First-principles data

1. diamond cubic Si [Fd-3m], B on Si's site next to a vacancy of Si, charge 0, spin 1/2, about Cs symmetry, nucleus: Si with 3 Si at 2.34 Å, with the most spin: PBEsol on HSE06 geometries spin-up minus spin-down electron count in the atom's Voronoi cell 0.377 electrons